Simulation summary

PBE+D3(BJ) gives CdSnO2 (P4mm) a volume of 17 Å³ per atom.
PBE+D3(BJ) predicts that WMoP₂I₂ (P6̄m2) (at 4 GPa) has a change in volume of -4.789 %.
WC gives Ni₃PtGeSi₃ (Pm) (ε_biax = +1.5% in the (010) plane) a density of states within about 0.2 eV of the Fermi level of 0.328 states/eV per atom.
revPBE gives Ni₃Cu (Pm3̄m) a mean Fermi velocity of 2.701 10⁵ m/s and a largest spin moment on one atom of 0.553 μB.
DFT-r2SCAN predicts that SnMg (R3̄m) has a density of states within about 0.2 eV of the Fermi level of 0.269 states/eV per atom and a mean Fermi velocity of 13.70 10⁵ m/s.
HSE03 gives ordered W₀.₂₅Mo₀.₇₅S₂ (Cm) (uniaxial strain ∥ [001]: +1.5%) a theoretical band gap of 1.2 eV.
DFT-r2SCAN predicts that FeSc₂NaO₆ (R3̄) (remark: doubtful) has a hole mass (harmonic mean over directions) of 3.531 m_e.
PBE+D3 predicts that Zn₅MgO₆ (Cm) (uniaxial strain ∥ [100]: +1.2%) has a hole mass (harmonic mean over directions) of 0.591 m_e.
DFT-PBE gives Cs2ClBr (P4mm) (-1.5% biaxial strain in the (001) plane) a strain normal to the (001) plane of 0.598 %.
HSEsol gives WHfO₅ (Cc) (lattice parameters set to TiWO₅ values) a theoretical smallest direct gap of 3.216 eV.
DFT-PBE predicts that Co₂PtMn (P4mm) has a density of states within about 0.2 eV of the Fermi level of 1.167 states/eV per atom, a spin polarisation near the Fermi level of -16.93 % and a largest spin moment on one atom of 3.265 μB.
RPBE predicts that beta-Ti has a density of states within about 0.2 eV of the Fermi level of 2.158 states/eV per atom and a mean Fermi velocity of 3.101 10⁵ m/s.
DFT-PBEsol gives ZnPb₃Se₄ (P3m1) a hole mass (harmonic mean over directions) of 0.497 m_e.
vdW-DF-cx gives In2NSb (P-4m2) (remark: without LO-TO splitting) a highest zone-center phonon frequency of 381 cm⁻¹.
PET-MAD-S 1.6 (machine-learned potential) gives a nanosheet of MgO a mean in-plane Young's modulus of the sheet of 115.5 N/m.
DFT-PBEsol predicts that Y3PbC (Pm-3m) has a density of states within about 0.2 eV of the Fermi level of 0.437 states/eV per atom, a shear modulus (Hill average) of 64.54 GPa, a Young's modulus (Hill average) of 154.5 GPa, an elastic constant C11 of 186.1 GPa, an elastic constant C12 of 34.28 GPa and an elastic constant C44 of 57.90 GPa.